Calculated properties

| compound | symmetry | case | theory | remark | result |
|---|---|---|---|---|---|
| amorphous silicon oxycarbide with 9% C and no H (modelled as Si42C10O64) | - | one NO molecule, at one cell's bottleneck, centred 2.82 Å from the nearest atom of the undisturbed glass, closest contact N to O 2.87 Å | r2SCAN+rVV10 | not checked against measurements; the glass is a bond-switching model; the search can miss sites where the gas takes an electron or reacts; what the saddle joins is unconfirmed; the top is approximate, as no saddle converged | activation energy for permeation, from the gas phase to the top of the easiest path through the glass -0.21 eV; E<sub>TS</sub> − E<sub>min</sub> for diffusion (TS: highest point of the easiest path through the glass, min: lowest-energy site) 0.14 eV; ZPE correction to the activation energy of permeation 0.02 eV |
| H at an interstitial site in amorphous In-Zn oxide (In:Zn = 2:1 at. ratio) | - | 168-atom supercell, sample 8 | HISS | a learned potential made the glass; the activation energy is too high, to judge by measurements; the highest saddle's energy is only estimated; corrected for the glass's own relaxation | migration energy for long-range transport measured from the global-minimum site, charge state +1 1.45 eV |
| HfO<sub>2</sub> in the antipolar Pbca structure with a cation-site Ti doping level of 6.25% | - | Hf<sub>30</sub>Ti<sub>2</sub>O<sub>64</sub> SQS supercell, one configuration, matched to the polar phase's (111) plane at -3% biaxial strain, own lowest-energy orientation | r2SCAN | not checked against measurements | energy relative to the polar orthorhombic Pca2_1 film -28.0 meV per formula unit |
| BaCu6As2 | P4/mmm | r2SCAN structure | LAK | - | areal ballistic conductance for transport normal to the (001) plane 0.312 ×10¹⁵ S/m²; areal ballistic conductance for transport normal to the (100) plane 0.407 ×10¹⁵ S/m²; areal ballistic conductance for transport normal to the (110) plane 0.454 ×10¹⁵ S/m²; areal ballistic conductance for transport normal to the (101) plane 0.421 ×10¹⁵ S/m²; areal ballistic conductance for transport normal to the (111) plane 0.454 ×10¹⁵ S/m² |